First-principles data

Bi2AgLa in P4/nmm by HSE06 => cell volume per atom 28.3 A^3/atom